Simulation summary

Crystal & Space group & Functional & Remark & Energy of mixing from Cs2PbClBr5 and Cs2PbClI5 in the I4mm structure [meV/atom] \\
\hline
Cs2PbClI3Br2 & Fmm2 & PET-OMat-S (machine-learned potential) & doubtful: the cell and its end members may not have kept one structure & 2.513 \\
Cs2PbClI2Br3 & Fmm2 & HSE06 & doubtful: the cell and its end members may not have kept one structure & 2.261 \\